DFT results

* AlCu₂GaTe₄ in #82, (101) facet, Te termination above Al, from the bulk band edges: HSE E_vac − E_VBM 5.30 eV
* O₇Sr₂Ta₂ in #63, (010) facet, Sr termination above 2 O: r²SCAN computed energy gap at the surface 3.37 eV
* Y5PTe5 in C2/m, (010) surface, ending in Y5PTe5 over Y5PTe5: r²SCAN+rVV10 surface energy γ 0.53 J/m^2
* As₂STe₂ in #166, (0001) facet, Te termination above As: r²SCAN+rVV10 surface energy γ 0.17 J/m^2